DFT results

[MGGAC] BaAgPTe4 [I-4]: CBM effective mass = 1.44 m_0
[rVV10] C32H34N2O2S2 [P-1] (remark: doubtful: the cell isn't fully relaxed): CBM effective mass = 2.84 m_0